Relaxed structures from a DFT study of these cases:
- a C dangling bond (backed by three C, a C on a Si site of the top layer) with added CH3 near the interface of SiO2 on the polar faces of 4H-SiC (model 4)
- a C dangling bond (backed by three C, a C on a Si site of the top layer) near the interface of SiO2 on the polar faces of 4H-SiC (model 4)

They can include metastable forms and reference structures, such as a clean host or a free molecule. Learned potentials proposed many of the starting structures, and made any amorphous part.

A periodic cell (C93H10O62Si118), relaxed in r2SCAN:
283
Lattice="11.0972 0 0 -0.4268 11.089 0 -0.2095 -0.4619 25.8273" pbc="T T T"
C 8.886 4.113 0.647
C 10.213 9.21 0.553
C 1.646 0.388 0.707
C 9.738 1.117 0.717
C 6.713 1.912 0.686
C 0.763 3.324 0.707
C 7.176 9.959 0.688
C 4.181 10.66 0.739
C 3.769 2.569 0.826
C 5.921 4.711 0.809
C 2.946 5.528 0.775
C -0.044 6.273 0.758
C 8.045 7.027 0.79
C 5.071 7.731 0.823
C 2.182 8.555 0.761
Si 6.315 0.147 1.256
Si 0.351 1.603 1.341
Si 8.451 2.366 1.298
Si 10.595 4.563 1.34
Si 1.679 6.782 1.301
Si 9.769 7.515 1.307
Si 0.804 9.742 1.308
Si 8.92 10.454 1.258
Si 3.349 0.836 1.373
Si 2.48 3.812 1.353
Si 7.628 5.299 1.371
Si 4.644 6.002 1.361
Si 6.77 8.233 1.383
Si 5.445 3.052 1.514
Si 3.841 8.966 1.511
C 6.348 0.125 3.195
C 0.363 1.594 3.231
C 8.47 2.345 3.211
C 10.603 4.553 3.234
C 1.662 6.786 3.217
C 9.764 7.52 3.215
C 0.795 9.721 3.212
C 8.912 10.457 3.182
C 3.354 0.842 3.263
C 5.476 3.056 3.347
C 2.49 3.809 3.253
C 7.624 5.29 3.261
C 4.655 6.013 3.262
C 6.775 8.252 3.265
C 3.809 8.982 3.345
Si 9.75 1.1 3.839
Si -0.053 6.287 3.845
Si 10.183 9.235 3.847
Si 7.201 9.982 3.846
Si 1.641 0.358 3.863
Si 6.779 1.829 3.884
Si 3.759 2.569 3.908
Si 0.783 3.32 3.867
Si 8.903 4.057 3.871
Si 5.924 4.794 3.909
Si 2.931 5.538 3.862
Si 8.061 7.021 3.871
Si 5.084 7.739 3.913
Si 2.075 8.494 3.88
Si 4.228 10.723 3.893
C 9.749 1.1 5.739
C 2.928 5.538 5.75
C -0.06 6.279 5.739
C 10.181 9.239 5.74
C 7.198 9.982 5.745
C 1.643 0.361 5.752
C 6.777 1.834 5.773
C 3.773 2.574 5.782
C 0.784 3.317 5.752
C 8.903 4.052 5.76
C 5.923 4.795 5.783
C 8.053 7.016 5.759
C 5.072 7.75 5.785
C 2.07 8.498 5.762
C 4.221 10.72 5.774
Si 8.052 0.606 6.401
Si 5.067 1.348 6.412
Si 2.063 2.091 6.394
Si 10.179 2.82 6.394
Si 7.203 3.56 6.408
Si 4.207 4.304 6.391
Si 1.217 5.043 6.374
Si 9.331 5.78 6.382
Si 6.346 6.519 6.407
Si 3.355 7.262 6.391
Si 0.361 8.005 6.382
Si 8.474 8.747 6.38
Si 5.497 9.484 6.403
Si 2.505 10.225 6.39
Si 10.604 10.963 6.379
C -0.065 -0.118 8.274
C 8.048 0.608 8.3
C 5.067 1.345 8.307
C 2.067 2.1 8.28
C 10.18 2.819 8.299
C 7.202 3.561 8.306
C 4.211 4.299 8.272
C 1.218 5.043 8.26
C 9.325 5.779 8.275
C 6.332 6.519 8.29
C 3.353 7.26 8.278
C 0.358 8.006 8.275
C 8.468 8.747 8.276
C 5.493 9.484 8.304
C 2.505 10.227 8.281
Si 1.649 0.378 8.892
Si 9.748 1.094 8.936
Si 6.773 1.84 8.942
Si 3.78 2.58 8.902
Si 0.788 3.331 8.918
Si 8.911 4.058 8.931
Si 5.911 4.789 8.912
Si 2.928 5.524 8.884
Si -0.062 6.269 8.883
Si 8.037 7.014 8.89
Si 5.055 7.758 8.918
Si 2.075 8.496 8.892
Si 10.174 9.25 8.891
Si 7.201 9.978 8.935
Si 4.208 10.708 8.938
C 1.652 0.391 10.762
C 9.738 1.091 10.843
C 6.771 1.842 10.84
C 3.783 2.574 10.777
C 0.786 3.339 10.817
C 8.915 4.063 10.835
C 5.903 4.784 10.796
C 2.931 5.509 10.754
C -0.058 6.269 10.756
C 8.03 7.014 10.759
C 5.05 7.761 10.811
C 2.072 8.492 10.768
C 10.177 9.255 10.769
C 7.199 9.981 10.839
C 4.205 10.703 10.846
Si 9.755 7.512 11.326
Si 3.356 0.875 11.438
Si 0.356 1.605 11.412
Si 2.516 3.784 11.431
Si 7.607 5.288 11.412
Si 4.618 6.025 11.399
Si 1.66 6.746 11.356
Si 6.768 8.253 11.43
Si 0.802 9.753 11.358
Si 6.344 0.12 11.487
Si 8.475 2.346 11.489
Si 5.463 3.058 11.45
Si 10.618 4.583 11.491
Si 3.752 8.97 11.474
Si 8.905 10.444 11.512
C 9.749 7.512 13.143
C 1.693 6.693 13.2
C 0.84 9.8 13.201
C 0.334 1.61 13.27
C 2.623 3.663 13.346
C 7.573 5.28 13.293
C 4.598 6.031 13.273
C 6.775 8.248 13.323
C 6.34 0.124 13.395
C 3.388 1.017 13.355
C 8.457 2.363 13.412
C 5.314 3.016 13.366
C 3.728 8.965 13.437
C 10.641 4.612 13.492
C 8.911 10.412 13.534
C 3.775 2.558 13.831
Si 8.098 7.02 13.817
Si 1.647 0.418 13.873
Si 5.825 4.788 13.893
Si 2.93 5.464 13.891
Si -0.003 6.479 13.936
Si 5.083 7.713 13.929
Si 1.897 8.424 13.928
Si 10.344 9.105 13.94
Si 9.757 1.102 13.994
Si 6.731 1.868 14.022
Si 0.83 3.285 13.967
Si 8.861 4.119 14.026
Si 4.178 10.731 13.968
Si 7.135 9.941 14.071
C 0.375 8.015 15.154
C 3.814 2.533 15.349
O 8.429 6.994 15.43
O 1.43 0.443 15.519
O 5.715 4.961 15.525
O 2.824 5.476 15.528
O 9.986 1.179 15.636
O 0.756 3.027 15.614
O 5.361 7.544 15.551
O 4.229 10.56 15.608
H 4.402 1.695 15.704
O 6.945 1.955 15.655
H 4.266 3.432 15.731
O 8.613 4.369 15.654
O 6.782 9.887 15.709
H 2.835 2.437 15.79
Si 0.389 1.528 16.176
H 0.378 8.075 16.236
Si 8.466 5.768 16.495
Si 5.634 6.257 16.517
Si 5.447 10.199 16.62
Si 2.916 5.543 17.14
Si 6.744 1.865 17.256
O 7.064 6.068 17.317
O 9.801 5.772 17.396
O 6.156 0.402 17.544
O 4.329 6.305 17.484
O 1.462 6.147 17.55
O 5.638 2.963 17.674
O 0.521 1.463 17.761
O 4.914 9.184 17.789
O 3.221 4.16 17.937
O 8.053 1.944 18.225
Si -0.014 6.241 18.241
O -0.351 7.792 18.592
Si 4.499 3.484 18.692
Si 0.237 0.9 19.243
O 10.494 10.407 19.177
Si 4.589 9.637 19.325
O 3.921 -0.264 19.434
O 3.793 2.287 19.465
O 0.063 5.262 19.551
Si -0.016 8.975 19.642
O 10.135 1.815 19.849
Si 8.512 1.968 19.797
O 5.358 4.376 19.756
O 1.587 9.027 19.781
O 5.95 10.069 20.024
O 1.603 0.978 20.106
Si 3.221 0.983 20.176
O 2.27 6.489 20.239
O 4.041 8.392 20.216
O 7.903 3.383 20.358
Si 2.539 8.041 20.641
O 7.997 0.769 20.774
Si 1.103 5.471 20.756
Si 6.44 3.897 20.879
O 8.233 9.254 20.934
O 10.578 8.508 21.111
Si 7.075 10.357 21.104
O 1.829 4.167 21.395
O 5.816 2.588 21.593
O 3.659 1.08 21.745
O 8.591 6.744 21.738
Si 9.151 8.261 21.806
O 6.567 5.123 21.918
O 0.408 6.186 22.032
O 2.154 8.222 22.221
Si 4.58 2.157 22.517
O 6.562 10.077 22.619
Si 7.509 6.106 22.771
O 3.794 3.507 22.949
Si 2.454 4.374 22.897
Si 1.397 7.028 23.038
O 2.621 5.954 23.306
O 6.647 7.377 23.386
O 9.18 8.572 23.411
Si 6.254 8.945 23.742
O 5.208 1.536 23.885
O 8.263 5.183 23.913
O 7.655 2.554 24.046
O 4.646 9.027 23.951
O 2.974 -0.348 24.139
O 1.006 1.431 24.105
O 10.124 3.242 24.093
O 1.472 3.927 24.075
O -0.016 10.059 24.073
O 0.326 7.466 24.175
Si 10.373 8.682 24.516
Si 8.66 3.727 24.585
Si 1.478 0.002 24.678
Si 0.479 2.843 24.688
Si 6.274 2.275 24.86
Si 3.47 9.622 24.874
O 7.044 9.466 25.061
O 5.741 3.834 25.217
O 2.454 8.325 25.198
H 9.533 0.665 25.444
H 2.774 5.076 25.512
H -0.259 5.794 25.491
H 7.795 6.567 25.528
H 3.625 2.119 25.56
H 4.804 7.275 25.558

A periodic cell (C93H10O62Si118), relaxed in r2SCAN:
283
Lattice="11.0972 0 0 -0.4268 11.089 0 -0.2095 -0.4619 25.8273" pbc="T T T"
C 8.88 4.111 0.648
C 10.207 9.208 0.554
C 1.641 0.386 0.708
C 9.732 1.115 0.718
C 6.707 1.91 0.687
C 0.758 3.322 0.708
C 7.171 9.957 0.688
C 4.175 10.658 0.74
C 3.764 2.567 0.828
C 5.916 4.709 0.81
C 2.941 5.526 0.776
C -0.049 6.271 0.759
C 8.04 7.025 0.791
C 5.066 7.729 0.825
C 2.177 8.553 0.763
Si 6.31 0.145 1.257
Si 0.346 1.6 1.342
Si 8.446 2.364 1.299
Si 10.589 4.561 1.341
Si 1.674 6.78 1.303
Si 9.764 7.513 1.308
Si 0.799 9.74 1.309
Si 8.915 10.452 1.259
Si 3.344 0.834 1.375
Si 2.474 3.81 1.354
Si 7.622 5.297 1.372
Si 4.639 5.999 1.362
Si 6.765 8.231 1.383
Si 5.44 3.049 1.515
Si 3.836 8.963 1.513
C 6.343 0.122 3.196
C 0.358 1.592 3.232
C 8.465 2.342 3.212
C 10.597 4.551 3.235
C 1.657 6.783 3.218
C 9.759 7.518 3.216
C 0.79 9.719 3.213
C 8.906 10.455 3.183
C 3.349 0.84 3.264
C 5.471 3.053 3.349
C 2.485 3.806 3.254
C 7.619 5.288 3.262
C 4.65 6.011 3.264
C 6.77 8.25 3.266
C 3.804 8.98 3.347
Si 9.744 1.098 3.84
Si -0.059 6.285 3.846
Si 10.178 9.233 3.848
Si 7.196 9.98 3.847
Si 1.636 0.356 3.865
Si 6.774 1.827 3.885
Si 3.753 2.567 3.909
Si 0.777 3.318 3.868
Si 8.898 4.055 3.872
Si 5.919 4.792 3.91
Si 2.926 5.536 3.864
Si 8.056 7.018 3.872
Si 5.079 7.736 3.914
Si 2.07 8.492 3.881
Si 4.223 10.72 3.894
C 9.744 1.098 5.74
C -0.065 6.277 5.74
C 10.175 9.237 5.741
C 7.193 9.979 5.746
C 1.638 0.359 5.754
C 6.772 1.831 5.774
C 3.768 2.571 5.783
C 0.779 3.315 5.753
C 8.898 4.05 5.761
C 5.918 4.793 5.784
C 2.923 5.536 5.751
C 8.048 7.014 5.76
C 5.067 7.748 5.786
C 2.064 8.496 5.763
C 4.215 10.718 5.775
Si 8.047 0.604 6.402
Si 5.062 1.346 6.413
Si 2.058 2.089 6.395
Si 10.174 2.818 6.395
Si 7.197 3.558 6.409
Si 4.202 4.301 6.392
Si 1.212 5.041 6.375
Si 9.326 5.778 6.383
Si 6.341 6.517 6.408
Si 3.35 7.259 6.392
Si 0.355 8.003 6.383
Si 8.469 8.745 6.382
Si 5.492 9.482 6.405
Si 2.5 10.223 6.391
Si 10.599 10.961 6.381
C 11.027 -0.12 8.275
C 8.043 0.606 8.301
C 5.062 1.343 8.309
C 2.062 2.098 8.281
C 10.174 2.817 8.3
C 7.197 3.558 8.307
C 4.206 4.296 8.273
C 1.212 5.04 8.261
C 9.319 5.776 8.276
C 6.327 6.517 8.292
C 3.347 7.258 8.28
C 0.353 8.004 8.276
C 8.463 8.744 8.277
C 5.488 9.482 8.305
C 2.5 10.225 8.283
Si 1.643 0.376 8.893
Si 9.742 1.092 8.937
Si 6.768 1.837 8.943
Si 3.775 2.577 8.904
Si 0.783 3.329 8.919
Si 8.906 4.055 8.932
Si 5.906 4.787 8.913
Si 2.923 5.521 8.886
Si -0.067 6.266 8.885
Si 8.032 7.012 8.891
Si 5.05 7.756 8.919
Si 2.069 8.494 8.893
Si 10.169 9.248 8.893
Si 7.196 9.976 8.936
Si 4.203 10.706 8.939
C 1.647 0.388 10.763
C 9.733 1.089 10.844
C 6.766 1.84 10.841
C 3.777 2.571 10.778
C 0.78 3.337 10.818
C 8.909 4.061 10.836
C 5.898 4.782 10.796
C 2.926 5.507 10.755
C -0.064 6.266 10.758
C 8.025 7.012 10.76
C 5.045 7.758 10.813
C 2.067 8.49 10.769
C 10.172 9.253 10.771
C 7.194 9.979 10.84
C 4.2 10.7 10.847
Si 9.75 7.51 11.328
Si 3.35 0.873 11.439
Si 0.351 1.603 11.414
Si 2.51 3.781 11.433
Si 7.602 5.286 11.414
Si 4.613 6.022 11.4
Si 1.654 6.744 11.357
Si 6.762 8.25 11.431
Si 0.797 9.751 11.359
Si 6.338 0.118 11.488
Si 8.47 2.344 11.49
Si 5.458 3.056 11.451
Si 10.613 4.581 11.492
Si 3.746 8.968 11.475
Si 8.9 10.442 11.513
C 9.744 7.509 13.144
C 1.688 6.69 13.201
C 0.835 9.797 13.202
C 0.328 1.607 13.271
C 2.618 3.661 13.347
C 7.567 5.278 13.294
C 4.593 6.028 13.274
C 6.769 8.245 13.325
C 6.335 0.122 13.395
C 3.383 1.015 13.356
C 8.451 2.36 13.413
C 5.308 3.013 13.367
C 3.723 8.963 13.438
C 10.635 4.609 13.493
C 8.906 10.409 13.535
C 3.769 2.556 13.831
Si 8.093 7.018 13.819
Si 1.642 0.416 13.875
Si 5.819 4.785 13.894
Si 2.924 5.462 13.892
Si -0.008 6.476 13.938
Si 5.077 7.711 13.93
Si 1.892 8.422 13.929
Si 10.338 9.103 13.941
Si 9.752 1.1 13.995
Si 6.725 1.866 14.023
Si 0.824 3.283 13.968
Si 8.855 4.116 14.027
Si 4.173 10.729 13.969
Si 7.129 9.939 14.072
C 0.37 8.012 15.156
C 3.808 2.531 15.35
O 8.424 6.99 15.432
O 1.425 0.441 15.52
O 5.709 4.958 15.526
O 2.818 5.475 15.529
O 9.98 1.176 15.637
O 0.75 3.025 15.615
O 5.355 7.54 15.553
O 4.223 10.559 15.608
H 4.394 1.692 15.705
O 6.939 1.951 15.655
H 4.261 3.43 15.732
O 8.606 4.365 15.655
O 6.776 9.883 15.71
H 2.828 2.438 15.791
Si 0.383 1.526 16.178
H 0.373 8.072 16.237
Si 8.459 5.763 16.496
Si 5.627 6.253 16.519
Si 5.44 10.196 16.62
Si 2.908 5.538 17.141
Si 6.737 1.861 17.256
O 7.057 6.064 17.318
O 9.794 5.766 17.398
O 6.151 0.397 17.546
O 4.322 6.3 17.486
O 1.454 6.141 17.552
O 5.63 2.958 17.674
O 0.515 1.46 17.763
O 4.904 9.18 17.787
O 3.213 4.155 17.937
O 8.046 1.943 18.225
Si -0.021 6.236 18.243
O -0.359 7.787 18.591
Si 4.491 3.479 18.692
Si 0.23 0.895 19.244
O 10.488 10.402 19.175
Si 4.583 9.631 19.325
O 3.918 -0.269 19.44
O 3.785 2.281 19.465
O 0.055 5.258 19.553
Si -0.021 8.97 19.64
Si 8.503 1.965 19.797
O 5.35 4.372 19.755
O 1.581 9.022 19.776
O 10.126 1.807 19.851
O 5.949 10.054 20.021
O 1.597 0.971 20.107
Si 3.215 0.978 20.178
O 2.263 6.484 20.239
O 4.035 8.385 20.214
O 7.895 3.379 20.36
Si 2.533 8.037 20.639
O 7.983 0.767 20.773
Si 1.096 5.467 20.757
Si 6.432 3.895 20.879
O 8.234 9.258 20.937
O 10.575 8.503 21.11
Si 7.069 10.352 21.103
O 1.823 4.163 21.396
O 5.807 2.589 21.596
O 3.651 1.079 21.747
O 8.584 6.743 21.738
Si 9.148 8.259 21.806
O 6.559 5.123 21.916
O 0.402 6.183 22.034
O 2.147 8.22 22.219
Si 4.571 2.154 22.52
O 6.554 10.072 22.618
Si 7.504 6.103 22.771
Si 2.446 4.373 22.9
O 3.783 3.502 22.957
Si 1.391 7.027 23.038
O 2.617 5.953 23.306
O 6.642 7.374 23.388
O 9.176 8.569 23.412
Si 6.248 8.941 23.743
O 5.202 1.532 23.887
O 8.257 5.178 23.91
O 7.647 2.551 24.047
O 4.64 9.023 23.952
O 2.969 -0.352 24.14
O 1.007 1.432 24.107
O 10.116 3.234 24.094
O 1.459 3.933 24.076
O -0.024 10.061 24.074
O 0.323 7.467 24.176
Si 10.369 8.681 24.517
Si 8.654 3.723 24.585
Si 1.473 0.001 24.679
Si 0.473 2.842 24.689
Si 6.267 2.272 24.861
Si 3.465 9.619 24.875
O 7.038 9.464 25.061
O 5.735 3.832 25.218
O 2.449 8.322 25.2
H 9.528 0.663 25.445
H 2.768 5.074 25.513
H -0.263 5.792 25.492
H 7.79 6.565 25.528
H 3.62 2.117 25.561
H 4.798 7.272 25.559

A periodic cell (C93H10O62Si118), relaxed in HSE06:
283
Lattice="11.0972 0 0 -0.4268 11.089 0 -0.2095 -0.4619 25.8273" pbc="T T T"
C 10.215 9.209 0.566
C 1.645 0.389 0.73
C 9.737 1.12 0.733
C 6.709 1.916 0.7
C 0.762 3.327 0.725
C 8.884 4.119 0.664
C 7.175 9.959 0.685
C 3.769 2.571 0.847
C 5.921 4.711 0.82
C 2.944 5.531 0.794
C -0.042 6.278 0.777
C 8.045 7.028 0.809
C 5.069 7.733 0.843
C 2.185 8.56 0.774
C 4.18 10.661 0.762
Si 6.316 0.148 1.269
Si 8.449 2.37 1.311
Si 1.681 6.788 1.322
Si 9.77 7.517 1.325
Si 0.804 9.742 1.325
Si 8.919 10.454 1.267
Si 3.349 0.837 1.393
Si 0.35 1.605 1.359
Si 2.478 3.814 1.371
Si 10.594 4.567 1.356
Si 7.625 5.301 1.391
Si 4.645 6.001 1.378
Si 6.77 8.237 1.397
Si 5.445 3.054 1.533
Si 3.841 8.967 1.533
C 6.35 0.126 3.204
C 0.363 1.596 3.245
C 8.47 2.347 3.221
C 10.602 4.555 3.247
C 1.663 6.788 3.232
C 9.765 7.522 3.229
C 0.794 9.722 3.226
C 8.911 10.458 3.189
C 3.354 0.843 3.279
C 2.49 3.81 3.267
C 7.624 5.291 3.276
C 4.656 6.014 3.276
C 6.775 8.255 3.277
C 5.477 3.057 3.364
C 3.809 8.983 3.364
Si 9.749 1.101 3.846
Si 1.641 0.359 3.874
Si 6.78 1.83 3.893
Si 3.758 2.57 3.919
Si 0.782 3.322 3.877
Si 8.903 4.058 3.881
Si 5.925 4.795 3.921
Si 2.932 5.539 3.873
Si -0.053 6.289 3.855
Si 8.062 7.022 3.881
Si 5.085 7.739 3.923
Si 2.075 8.496 3.893
Si 10.183 9.237 3.857
Si 7.202 9.984 3.855
Si 4.23 10.724 3.903
C 9.749 1.101 5.744
C -0.059 6.281 5.746
C 10.181 9.241 5.747
C 1.644 0.362 5.76
C 6.778 1.834 5.779
C 3.774 2.574 5.79
C 0.784 3.317 5.759
C 8.904 4.052 5.767
C 5.924 4.796 5.792
C 2.929 5.539 5.757
C 8.054 7.017 5.766
C 5.073 7.751 5.793
C 2.07 8.499 5.771
C 7.199 9.983 5.751
C 4.223 10.722 5.782
Si 8.053 0.607 6.406
Si 5.069 1.349 6.417
Si 2.064 2.092 6.398
Si 10.18 2.82 6.399
Si 7.204 3.56 6.413
Si 4.208 4.304 6.395
Si 1.218 5.044 6.377
Si 9.332 5.78 6.386
Si 6.347 6.52 6.412
Si 3.356 7.262 6.395
Si 0.361 8.006 6.386
Si 8.474 8.748 6.384
Si 5.498 9.485 6.408
Si 2.506 10.226 6.394
Si 10.604 10.965 6.383
C -0.064 -0.117 8.274
C 8.049 0.608 8.301
C 5.069 1.345 8.309
C 2.068 2.101 8.281
C 10.181 2.819 8.3
C 7.204 3.56 8.307
C 4.213 4.298 8.272
C 1.219 5.042 8.26
C 9.325 5.778 8.275
C 6.333 6.519 8.292
C 3.354 7.26 8.279
C 0.359 8.007 8.276
C 8.469 8.747 8.276
C 5.495 9.485 8.305
C 2.507 10.227 8.282
Si 1.65 0.379 8.888
Si 9.748 1.094 8.935
Si 6.775 1.839 8.941
Si 3.782 2.58 8.899
Si 0.789 3.332 8.916
Si 8.913 4.057 8.93
Si 5.912 4.789 8.909
Si 2.93 5.523 8.881
Si -0.061 6.268 8.88
Si 8.039 7.014 8.886
Si 5.056 7.759 8.916
Si 2.076 8.497 8.888
Si 10.175 9.251 8.887
Si 7.202 9.978 8.934
Si 4.21 10.708 8.937
C 2.933 5.507 10.747
C -0.056 6.267 10.749
C 1.654 0.391 10.755
C 9.739 1.09 10.839
C 6.773 1.841 10.836
C 3.785 2.573 10.769
C 0.787 3.339 10.812
C 8.918 4.063 10.83
C 5.905 4.783 10.791
C 8.031 7.013 10.752
C 5.051 7.761 10.807
C 2.074 8.492 10.761
C 10.178 9.256 10.762
C 7.201 9.981 10.834
C 4.207 10.702 10.842
Si 1.662 6.745 11.344
Si 9.757 7.512 11.312
Si 0.804 9.754 11.345
Si 3.358 0.875 11.429
Si 0.358 1.604 11.402
Si 5.465 3.057 11.443
Si 2.518 3.782 11.423
Si 7.609 5.287 11.403
Si 4.619 6.024 11.39
Si 6.769 8.252 11.421
Si 6.346 0.119 11.48
Si 8.477 2.346 11.482
Si 10.621 4.583 11.486
Si 3.753 8.97 11.469
Si 8.907 10.442 11.508
C 9.751 7.511 13.124
C 1.698 6.689 13.184
C 0.844 9.802 13.184
C 3.393 1.025 13.342
C 0.335 1.609 13.257
C 2.633 3.654 13.334
C 7.573 5.278 13.281
C 4.599 6.029 13.26
C 6.776 8.246 13.311
C 6.343 0.123 13.384
C 8.458 2.363 13.403
C 5.306 3.011 13.355
C 3.725 8.964 13.427
C 10.647 4.615 13.48
C 8.915 10.406 13.523
C 3.778 2.557 13.809
Si 8.101 7.018 13.8
Si 1.651 0.42 13.857
Si 5.825 4.785 13.875
Si 2.932 5.459 13.876
Si 0 6.481 13.915
Si 5.083 7.712 13.912
Si 1.896 8.422 13.905
Si 10.348 9.103 13.918
Si 9.761 1.099 13.978
Si 6.731 1.868 14.011
Si 0.835 3.282 13.952
Si 8.866 4.121 14.01
Si 4.179 10.732 13.954
Si 7.134 9.938 14.058
C 0.379 8.015 15.126
C 3.816 2.529 15.323
O 8.442 6.993 15.409
O 1.433 0.44 15.5
O 5.715 4.959 15.504
O 2.821 5.471 15.512
O 5.364 7.54 15.531
O 9.992 1.171 15.616
O 6.947 1.951 15.642
O 0.758 3.018 15.595
O 8.622 4.375 15.635
O 4.231 10.56 15.591
H 4.402 1.688 15.675
H 4.269 3.425 15.71
O 6.776 9.879 15.693
H 2.837 2.431 15.763
Si 0.391 1.521 16.156
H 0.382 8.076 16.206
Si 8.472 5.771 16.475
Si 5.636 6.254 16.492
Si 5.444 10.194 16.604
Si 2.92 5.534 17.122
Si 6.744 1.855 17.241
O 7.067 6.07 17.287
O 9.802 5.774 17.382
O 6.164 0.391 17.527
O 1.465 6.128 17.54
O 4.331 6.301 17.456
O 0.516 1.452 17.741
O 5.634 2.945 17.658
O 4.9 9.192 17.779
O 3.237 4.159 17.922
O 8.042 1.938 18.221
Si -0.01 6.234 18.227
O -0.339 7.786 18.571
Si 4.507 3.477 18.679
Si 0.239 0.89 19.223
O 10.506 10.398 19.156
Si 4.585 9.632 19.32
O 3.93 -0.263 19.455
O 3.793 2.289 19.456
O 0.058 5.266 19.541
Si -0.015 8.966 19.626
O 5.377 4.364 19.735
O 10.126 1.786 19.832
Si 8.505 1.952 19.788
O 1.584 9.016 19.774
O 5.951 10.037 20.023
O 1.605 0.979 20.085
Si 3.222 0.991 20.174
O 2.262 6.48 20.241
O 4.031 8.381 20.197
O 7.908 3.368 20.354
Si 2.534 8.032 20.633
O 7.977 0.759 20.765
Si 1.088 5.472 20.753
Si 6.45 3.898 20.868
O 8.234 9.264 20.951
O 10.567 8.504 21.089
Si 7.063 10.349 21.108
O 1.797 4.168 21.403
O 5.818 2.605 21.596
O 3.653 1.109 21.744
O 8.589 6.754 21.752
Si 9.154 8.267 21.811
O 6.579 5.132 21.896
O 0.391 6.194 22.023
O 2.15 8.213 22.211
Si 4.578 2.182 22.515
O 6.545 10.067 22.621
Si 7.505 6.109 22.773
O 3.792 3.534 22.929
Si 2.437 4.374 22.896
Si 1.383 7.028 23.025
O 2.594 5.95 23.306
O 6.641 7.377 23.39
O 9.196 8.579 23.413
Si 6.245 8.941 23.752
O 5.2 1.572 23.89
O 8.245 5.182 23.918
O 4.64 9.027 23.977
O 0.983 1.423 24.133
O 7.654 2.558 24.072
O 10.123 3.26 24.114
O 1.484 3.904 24.086
O -0.01 10.058 24.095
O 2.972 -0.347 24.167
O 0.332 7.469 24.175
Si 10.38 8.681 24.526
Si 8.655 3.735 24.601
Si 1.475 0.002 24.703
Si 0.473 2.843 24.706
Si 6.269 2.286 24.877
Si 3.466 9.622 24.9
O 7.033 9.452 25.073
O 5.744 3.84 25.247
O 2.45 8.333 25.232
H 9.536 0.671 25.462
H 2.766 5.077 25.532
H -0.253 5.804 25.511
H 7.796 6.56 25.547
H 3.628 2.118 25.582
H 4.798 7.281 25.579
